r2SCAN with HSE06 band edges gives Ir2Si on Ge(110) an electron barrier of 0.664 eV and a hole barrier of -0.0109 eV.

r2SCAN+rVV10 with HSE06 band edges gives Ga3PO7 (11-20) contacted by SrSn (001) (remark: this method failed a lab check: a barrier's change between two metals on one substrate) an electron barrier of 1.08 eV and a hole barrier of 4.38 eV.

r2SCAN+rVV10 with HSE06 band edges predicts that KLaTe2 (01-12) contacted by HfIr3 (111), lattice match 2 (remark: this method failed a lab check: a barrier's change between two metals on one substrate) has an electron barrier of 1.15 eV and a hole barrier of 0.807 eV.

r2SCAN+rVV10 with HSE06 band edges predicts that GdInO3 (11-20) contacted by Pb (111) (remark: this method failed a lab check: a barrier's change between two metals on one substrate; 4f levels left out) has an electron barrier of 0.217 eV and a hole barrier of 3.32 eV.

r2SCAN+rVV10 with HSE06 band edges gives SnO2 (110) contacted by PtSe2 (0001), lattice match 2 (remark: this method failed a lab check: a barrier's change between two metals on one substrate) an electron barrier of -0.239 eV and a hole barrier of 3.09 eV.

r2SCAN+rVV10 with HSE06 band edges gives NbBO4 (100) contacted by Os (10-10), lattice match 2 (remark: this method failed a lab check: a barrier's change between two metals on one substrate) an electron barrier of 1.02 eV and a hole barrier of 3.28 eV.

r2SCAN+rVV10 with HSE06 band edges predicts that MgO (100) contacted by SrNb4O6 (001) (remark: this method failed a lab check: a barrier's change between two metals on one substrate) has an electron barrier of 3.25 eV and a hole barrier of 3.44 eV.

r2SCAN+rVV10 with HSE06 band edges gives P4/mmm FePd(100) on R-3m Th3N4(0001) (remark: this method failed a lab check: a barrier's change between two metals on one substrate) an electron barrier of 0.325 eV and a hole barrier of 1.91 eV.

r2SCAN+rVV10 with HSE06 band edges predicts that PrOI (001) contacted by Pb (111) (remark: this method failed a lab check: a barrier's change between two metals on one substrate; 4f levels left out) has an electron barrier of 1.18 eV and a hole barrier of 3.14 eV.

r2SCAN+rVV10 with HSE06 band edges predicts that SrTa2O6 (100) contacted by Nb2AlC (0001) (remark: this method failed a lab check: a barrier's change between two metals on one substrate) has an electron barrier of 0.608 eV and a hole barrier of 4.20 eV.

r2SCAN+rVV10 with HSE06 band edges gives Rb2PtCl6 (100) contacted by TiN (100) (remark: this method failed a lab check: a barrier's change between two metals on one substrate) an electron barrier of 0.673 eV and a hole barrier of 2.34 eV.

r2SCAN+rVV10 with HSE06 band edges gives cubic CdSe (100) contacted by WC (10-10) (remark: this method failed a lab check: a barrier's change between two metals on one substrate) an electron barrier of 0.191 eV and a hole barrier of 1.20 eV.

r2SCAN+rVV10 with HSE06 band edges predicts that a Pt (111) contact to monolayer MoTe2 (remark: this method failed a lab check: a barrier's change between two contacts, against spectra) has an electron barrier of 0.862 eV and a hole barrier of 0.514 eV.

r2SCAN with hybrid band edges predicts that Ta2Zr2O9 on a GaN substrate (remark: a learned potential made the glass; this method failed a lab check: barrier for electrons) has an electron barrier of 1.38 eV.

r2SCAN+rVV10 with HSE06 band edges predicts that Cu2SiSe3 (010) contacted by Ir (110) (remark: this method failed a lab check: a barrier's change between two metals on one substrate) has an electron barrier of 0.656 eV and a hole barrier of 0.757 eV.

r2SCAN with HSE06 band edges predicts that Zn/GaAs (001) (remark: this method failed a lab check: a barrier's change between two contacts on one III–V crystal; this method failed a lab check: a barrier's change between two nitrides or other such compounds on Si or Ge) has an electron barrier of 0.673 eV and a hole barrier of 0.553 eV. In the lab, Zn on GaAs shows a Schottky barrier for electrons of 0.93 eV (n-type, excimer-laser-deposited Zn at 35 mJ/cm2, ideality factor 1.1, I-V and internal photoemission) and a Schottky barrier for holes of 0.35 eV (p-type, after heat-induced Zn penetration of native oxide).

r2SCAN with HSE06 band edges predicts that NbC/Cd2SeTe (001) (remark: this method failed a lab check: a barrier's change between two contacts on one III–V crystal; this method failed a lab check: a barrier's change between two nitrides or other such compounds on Si or Ge) has an electron barrier of -0.426 eV and a hole barrier of 1.52 eV.

r2SCAN+rVV10 with HSE06 band edges gives GaAs (110) contacted by Zr5Al3C (10-10) (remark: this method failed a lab check: a barrier's change between two metals on one substrate) an electron barrier of 0.486 eV and a hole barrier of 0.819 eV.

r2SCAN with HSE06 band edges gives Ho/ZnTe (001) (remark: this method failed a lab check: a barrier's change between two contacts on one III–V crystal; this method failed a lab check: a barrier's change between two nitrides or other such compounds on Si or Ge; 4f levels left out) an electron barrier of 0.624 eV and a hole barrier of 1.34 eV.

r2SCAN+rVV10 with HSE06 band edges gives monoclinic HfZrO4 (001) [ferroelectric hafnia (100)] contacted by Y2C (10-14) (remark: this method failed a lab check: a barrier's change between two metals on one substrate) an electron barrier of 1.08 eV and a hole barrier of 4.64 eV.

r2SCAN+rVV10 with HSE06 band edges gives Fd-3m ZrW2(110) on Pnma GdAlO3(001) (remark: this method failed a lab check: a barrier's change between two metals on one substrate; 4f levels left out) an electron barrier of 2.61 eV and a hole barrier of 4.23 eV.

r2SCAN+rVV10 with HSE06 band edges gives Pm-3n Nb3Ge(111) on R-3m CsICl2(01-12) (remark: this method failed a lab check: a barrier's change between two metals on one substrate) an electron barrier of 2.05 eV and a hole barrier of 1.16 eV.

r2SCAN+rVV10 with HSE06 band edges predicts that monoclinic HfZrO4 (102) [ferroelectric hafnia (210)] contacted by WN (0001) (remark: this method failed a lab check: a barrier's change between two metals on one substrate) has an electron barrier of 1.91 eV and a hole barrier of 3.81 eV.

r2SCAN+rVV10 with HSE06 band edges gives SrSb2O6 (10-11) contacted by YGa2 (0001) (remark: this method failed a lab check: a barrier's change between two metals on one substrate) an electron barrier of 0.222 eV and a hole barrier of 4.63 eV.

r2SCAN+rVV10 with HSE06 band edges predicts that MgTiO3 (0001) contacted by PtCoO2 (0001) (remark: this method failed a lab check: a barrier's change between two metals on one substrate) has an electron barrier of 0.583 eV and a hole barrier of 4.68 eV.

r2SCAN+rVV10 with HSE06 band edges gives MgSe (100) contacted by Ta (110) (remark: this method failed a lab check: a barrier's change between two metals on one substrate) an electron barrier of -0.213 eV and a hole barrier of 2.75 eV.

r2SCAN+rVV10 with HSE06 band edges gives Be2C (111) contacted by Hf2Ge (112) (remark: this method failed a lab check: a barrier's change between two metals on one substrate) an electron barrier of 1.18 eV and a hole barrier of 0.733 eV.

r2SCAN+rVV10 with HSE06 band edges predicts that Pm-3m TmMg(110) on Pnma La2TiO5(010), fit 2 (remark: this method failed a lab check: a barrier's change between two metals on one substrate; 4f levels left out) has an electron barrier of 0.749 eV and a hole barrier of 4.35 eV.

r2SCAN+rVV10 with HSE06 band edges gives As2Se3 (010) contacted by TaSi2 (0001) (remark: this method failed a lab check: a barrier's change between two metals on one substrate) an electron barrier of 1.09 eV and a hole barrier of 0.872 eV.

r2SCAN+rVV10 with HSE06 band edges predicts that hexagonal MoS2 (0001) contacted by Pd (111) (remark: this method failed a lab check: a barrier's change between two metals on one substrate) has an electron barrier of 0.841 eV and a hole barrier of 0.606 eV. Measurements on Pd on MoS2 find a Schottky barrier for electrons of 0.23 eV (3 nm thick flake, transistor transfer characteristics) and a Schottky barrier for holes of 0.95 eV (3 nm thick flake, FET transfer characteristics).

r2SCAN with HSE06 band edges gives GdSi on GaP(001) (remark: this method failed a lab check: a barrier's change between two contacts on one III–V crystal; this method failed a lab check: a barrier's change between two nitrides or other such compounds on Si or Ge; 4f levels left out) an electron barrier of 0.833 eV and a hole barrier of 1.40 eV.

r2SCAN+rVV10 with HSE06 band edges predicts that AgAlO2 (11-20) contacted by Ti (0001) (remark: this method failed a lab check: a barrier's change between two metals on one substrate) has an electron barrier of 0.496 eV and a hole barrier of 2.38 eV.